First-principles data

r2SCAN with semicore states gives an O atom (bonded to 1 In and 2 Ga at 1.81 to 2.28 Å) (the lower in coupling of 2 such) in amorphous ternary oxide containing indium and gallium in a mole ratio of 1 to 2 (melt-quench model no. 8, without defects) (remark: such values missed their lab check; a learned potential made the glass) a nuclear quadrupole coupling constant C_Q of ¹⁷O of 4.71 MHz.
RPBE on r2SCAN geometries predicts that Na solute in cubic tungsten nitride WN (Pm-3m) (element-rich limits at μ<sub>i</sub> = μ<sub>i</sub>(pure element) or where a vacancy formation energy reaches zero, other compounds neglected) (remark: not checked against measurements) has an equilibrium interstitial diffusion activation energy Q in the W-rich limit, measured from its lowest-energy site of 6.49 eV and an equilibrium interstitial diffusion activation energy Q in the N-rich limit, measured from its lowest-energy site of 6.49 eV.
r2SCAN+rVV10 predicts that the removal of one surface atom as GeBr4(g) on initially bare Si0.5Ge0.5(100), with buckled dimers (p(2×2)), after adsorbing 9.8 Br per nm² (1.23 nm² cell) (remark: not checked against measurements; a rebuilt layer, which a real surface needn't reach; an upper bound; one random arrangement of the alloy) has a lowest removal energy found among the sites, with any ligands supplied by the surface of 3.34 eV.
r2SCAN molecular dynamics predicts that the recoil ejection of Si(NH2)2 from the surface of rearranged form of amorphous Si3N4 with NH2 and NH, then modified (added HF: 1.7 per nm²) (kick along the outward normal to the group Si(NH2)2 as a whole, which has 2 Si-N bonds to the surface and whose Si lies 1.98 Å below the highest atom, 1.16 nm² cell at 0 K, one trajectory after a recoil of 13.83 eV) (remark: a learned potential made the glass) has a m(Si(NH<sub>2</sub>)<sub>2</sub>) within the atomic spheres at t = 8.11 fs of 0.00 μB, a m(Si(NH<sub>2</sub>)<sub>2</sub>) within the atomic spheres at t = 16.86 fs of 0.00 μB, a m(Si(NH<sub>2</sub>)<sub>2</sub>) within the atomic spheres at t = 28.86 fs of 0.00 μB, a m(Si(NH<sub>2</sub>)<sub>2</sub>) within the atomic spheres at t = 48.36 fs of 0.27 μB, a m(Si(NH<sub>2</sub>)<sub>2</sub>) within the atomic spheres at t = 78.3 fs of 0.08 μB and a m(Si(NH<sub>2</sub>)<sub>2</sub>) within the atomic spheres at t = 114.73 fs of 0.00 μB.
LAK on r2SCAN geometries predicts that an O atom (bonded to 1 In and 2 Ga; 3.08 Å from the defect) at an O vacancy (charge +2; the missing O was bonded to 1 In, 1 Ga and 2 Zn; nearest metals Zn at 2.2 Å, Ga at 2.3 Å, Zn at 2.4 Å, In at 2.6 Å and Zn at 3.4 Å) in amorphous In-Ga-Zn-O (In:Ga:Zn = 2:1:3) (remark: such values missed their lab check; a learned potential made the glass) has a nuclear quadrupole coupling constant C_Q of ¹⁷O of 4.94 MHz.
HISS predicts that the oxygen vacancy with added nitrogen near the interface between GeO<sub>2</sub> and (001) germanium (in the amorphous GeO<sub>2</sub>, 0.4 Å away from interface 1) (remark: one site in one model; not checked against measurements) has a ΔE<sub>rxn</sub> for passivation (ref. molecular N<sub>2</sub>, E<sub>F</sub> at Ge midgap, neg. = exothermic) of 0.57 eV and an E(products) − E(reactants) for passivation by NH<sub>3</sub> yielding 3/2 H<sub>2</sub>, with ε<sub>F</sub> at germanium midgap of 1.79 eV.
r2SCAN+rVV10 predicts that the band of the symmetric Si-Cl stretch of Cl bonded to Si (the 2nd highest in wavenumber of 3 such; one mode per cell) at the reacting site after the step O-H* + Si2Cl6 → O-Si(SiCl3)Cl2* + HCl (SiCl3 = trichlorosilyl) on amorphous InGaZnO4 with 6.9 OH per nm² (1.2 nm² cell) (remark: one small patch, and a learned potential made the glass; the product may have lower forms) has an average bond length for the stretching mode of 2.056 Å and a bond-parallel Cartesian force constant k<sub>∥</sub> between the two bonded atoms of 13.9 eV/Å².
LAK on r2SCAN geometries gives a Ga atom (bonded to 4 O at 1.79 to 1.89 Å) in amorphous ternary oxide containing gallium and zinc in a mole ratio of 2 to 1 (melt-quench model no. 6, without defects) (remark: such values missed their lab check; a learned potential made the glass; the sign means little, as η is near 1) a NQCC C_Q for Ga-71 of -14.5 MHz.
HISS predicts that a zirconium substitutional on scandium in cubic Sc<sub>2</sub>O<sub>3</sub> (Ia-3) (Sc site with O coordination number 6 and average bond distance 2.12 Å, supercell moment 1 μB for charge 0, 0 μB for charge -1) (remark: one charge is never the lowest (negative U); such values missed their lab check) has a free-to-bound emission linewidth at 0 K (hole capture in charge state -1) of 0.58 eV.
PBEsol on HSE06 geometries gives a rhodium substitutional on magnesium in rock-salt MgO (charge -1, spin 1, about Oh symmetry, nucleus: O with 5 Mg at 1.97 to 2.09 Å and 1 Rh at 2.28 Å, 2.28 Å from the atom with the most spin, mean of 6 alike) an isotropic hyperfine parameter a for ¹⁷O of -31.0 MHz, an anisotropic ¹⁷O hyperfine coupling constant b (A∥ = a + 2b) of -5.96 MHz, an eQV_zz/h at the ¹⁷O nucleus of -1.30 MHz and a ∫(ρ↑ − ρ↓) dV over the atom's Voronoi cell of 0.070 electrons.
HSE06 ΔSCF on r2SCAN+rVV10 geometries gives a Cl atom (bonded to Mo) of intact adsorbed MoCl5 on p(2×2) asymmetric-dimer reconstruction of clean Si(100) (adsorbed at a surface density of 0.85 × 10¹⁴ per cm²) (remark: not checked against measurements; may be in another magnetic state; at best metastable, as a reacted form is lower; less sure, as electrons probably drifted into a level that the hole pulls down) a Cl 2p3/2 XPS chemical shift referenced to the Cl atom bonded to H in the free HCl molecule of -3.68 eV.
r2SCAN ΔSCF on r2SCAN+rVV10 geometries gives a B atom (bonded to 3 F, and to O of the surface) of intact adsorbed BF3 on monoclinic HfO<sub>2</sub>(001) after amination, with bridge-bonded NH<sub>2</sub> at 3.8 nm⁻² and bridge-bonded OH at 3.8 nm⁻² (adsorbed at a surface density of 0.95 × 10¹⁴ per cm²) (remark: its lab check passed, but had no case like this; the surface is metastable, as it has a lower form) a B 1s binding energy (referenced to the vacuum level of the adsorbate-free surface, calibrated to one measured line) of 198.51 eV.
r²SCAN gives an O atom (bonded to 2 Ga and 1 Zn; 3.06 Å from the defect) at an O vacancy (charge +2; the missing O was bonded to 3 Ga; nearest metals Ga at 2.3 Å, Ga at 2.3 Å, Ga at 2.9 Å, Zn at 3.0 Å and Ga at 3.0 Å) in amorphous In-Ga-Zn-O (In:Ga:Zn = 1:4:1) (remark: such values missed their lab check; a learned potential made the glass; includes a lasting rearrangement of the glass; the sign means little, as η is near 1) a nuclear quadrupole coupling constant C_Q of ¹⁷O of -4.77 MHz and a η<sub>Q</sub> of 0.94.
r²SCAN gives a carbon substitutional on oxygen neighboring a zirconium substitutional on gallium in β-Ga<sub>2</sub>O<sub>3</sub> (C2/m) (charge-state-specific ground-state geometry) (remark: not checked against measurements) a relaxation volume ΔV<sub>rel</sub> of the -1 charge state, Fermi energy at the valence band edge of 17.8 Å³, a relaxation volume ΔV<sub>rel</sub> of the -1 charge state, Fermi energy at the conduction band edge of 10.6 Å³, a biaxial strain coefficient of the formation energy ((001) plane, tensile strain positive) in charge state -1, Fermi energy at the valence-band maximum of -303 meV/% and a strain derivative of the defect formation energy under uniaxial tension along [100], charge state -1, Fermi level at the VBM of -79 meV/%.
transition-state theory on r2SCAN+rVV10 with PBEsol's prefactor predicts that isolated Nb(ads) at step B (triangular microfacet) of Rh(111) (remark: this method missed its lab check on barriers; the adatom is metastable, as it's lower once it enters or rearranges the surface; the slab's magnetism may be an artefact; the prefactor is assumed, and may be tenfold off; only a scale, as the barrier is under 3 kT) has a step-down rate per path via exchange with a step-edge atom at 25 °C of 1.2e+12 s⁻¹, a step-down rate per path via exchange with a step-edge atom at 100 °C of 1.4e+12 s⁻¹, a step-down rate per path via exchange with a step-edge atom at 250 °C of 1.7e+12 s⁻¹ and a step-down rate per path via exchange with a step-edge atom at 400 °C of 1.9e+12 s⁻¹.
r2SCAN ΔSCF gives an O atom (neighbours In at 2.09 Å (which has 5 O), In at 2.12 Å (5 O), In at 2.24 Å (6 O), In at 2.50 Å (5 O); 2.54 Å from the defect) at interstitial H (charge -1; as H on metal; nearest metals In at 1.8 Å, In at 2.2 Å, In at 2.8 Å, In at 3.0 Å and In at 3.3 Å) in amorphous ternary oxide containing indium and zinc in a mole ratio of 5 to 1 (remark: not checked against measurements; a learned potential made the glass; the structure isn't a minimum in HSE06; usually not the lowest form at this charge; without the cell's charged background, about 0.2 eV higher per unit of positive charge) an E<sub>B</sub>(O 1s) − ⟨E<sub>B</sub>(O 1s, defect-free film)⟩ of -0.23 eV.
HSE06 ΔSCF on r2SCAN+rVV10 geometries gives a Mo atom (in C12H31MoN4; bonded to 4 N, and to O of the surface) of reacted Mo(NtBu)2(NMe2)2 (turned into C12H31MoN4 (with H from the slab, on O)) on amorphous Al2O3 with 7.2 OH per nm² (coverage 0.45 per nm²) (remark: its lab check passed, but had no case like this; one small patch, and a learned potential made the glass; the surface is metastable, as it has a lower form; its calibration, in a metal, may not carry over; other products may be lower; less sure for a transition metal in a compound) a Mo 3d5/2 binding energy (referenced to the vacuum level of the adsorbate-free surface, calibrated to one measured line) of 236.56 eV.
DD-r2SCAN + one-dimensional multiphonon theory with HSE06 coupling gives a gallium substitutional on zinc neighboring a zinc monovacancy in wurtzite ZnO (total magnetic moment 1 μB for q = 0 and 0 μB for q = -1) (remark: the carrier changes its orbital on the way; such values missed their lab check badly, and real capture can be far faster) an electron capture cross section by direct multiphonon emission at 300 K for the defect in charge state 0 of 1.4e-19 cm².
binary-encounter-Bethe (BEB) theory on G0W0 levels//ωB97X-D3(BJ) predicts that gaseous TeCl(SMe) (name: chloro(methanethiolato)tellurium) (remark: not checked against measurements) has an electron-impact TICS at 10 eV of 0.482 Å², an electron-impact TICS at 12 eV of 1.56 Å², an electron-impact TICS at 15 eV of 4.00 Å², an electron-impact TICS at 20 eV of 7.89 Å², an electron-impact TICS at 30 eV of 12.8 Å² and an electron-impact TICS at 50 eV of 15.9 Å².
rev-vdW-DF2 gives the band of the antisymmetric Ru-C stretch of CH bonded to two C and Ru (one mode per cell) at the reacting site after the step O-H* + Ru(EtCp)(dmpd) → O-Ru(EtCp)* + Hdmpd (dmpd = 2,4-dimethylpentadienyl) on α-cristobalite SiO2(101) with 4.9 single silanols per nm² (1.6 nm² cell) (remark: the product may have lower forms) an average bond length for the stretching mode of 2.104 Å.
binary-encounter-Bethe (BEB) theory on G0W0 levels//ωB97X-D3(BJ) predicts that gaseous SbH(iPr)2 (name: hydridodiisopropylantimony) (remark: not checked against measurements) has an electron-impact TICS at 70 eV of 23.6 Å², an electron-impact TICS at 100 eV of 22.4 Å², an electron-impact TICS at 200 eV of 17.2 Å², an electron-impact TICS at 500 eV of 9.81 Å² and an electron-impact TICS at 1000 eV of 5.87 Å².
r2SCAN on HSE06 geometries gives Al on Si's site next to Al on Si's site in Si2N2O (Cmc21) (charge +1, spin 3/2, about C1 symmetry, nucleus: N with 2 Si at 1.77 Å and 1 Al at 1.90 Å, 2.88 Å from the atom with the most spin) a ¹⁴N NQCC of 3.53 MHz and a ∫(ρ↑ − ρ↓) dV over the atom's Voronoi cell of 0.640 electrons.
r2SCAN+rVV10 gives an unsupported GaN(110) film (NaCl structure, Fm-3m, 9 cation layers) (no adsorbates) (remark: not checked against measurements; unsure, as the film's gap is nearly or fully closed in r2SCAN+rVV10; it may have no barrier to the lower form; only metastable) a surface energy γ (mean of both faces) of 2.37 J m⁻², an energy referenced to the bulk hexagonal wurtzite (P63mc) crystal of 1281.9 meV per cation, an excess energy over the most stable geometry identified for the same slab of 318 meV per cation and a magnitude of the vacuum potential step across the slab of 0.02 eV.
r2SCAN+rVV10 gives a shorted MIM capacitor with a monoclinic (P21/c) Hf<sub>0.5</sub>Zr<sub>0.5</sub>O<sub>2</sub>(001) dielectric and Pt(110) electrodes (8 cation planes thick, ordered alloy, clamped to the polar phase's lattice, twofold axis a along the polar phase's long axis, fcc Pt strained to fit the film, abrupt single-domain model) (remark: not checked against measurements; the electrode is strained by up to 5.7%; an electrode reconstructed) a magnitude of the film's internal electric field along the surface normal of 0.0 MV/cm.